We ran DD-RSH-CAM on CaO4Sc2 in Pnma, No. 62 and found that its computed DD-RSH-CAM direct–fundamental gap difference E_g,dir − E_g is 0.00 eV.
When Cd2O5U in C2/c, No. 15 is calculated with DD-RSH-CAM with spin-orbit coupling, the computed DD-RSH-CAM direct–fundamental gap difference E_g,dir − E_g is 0.00 eV.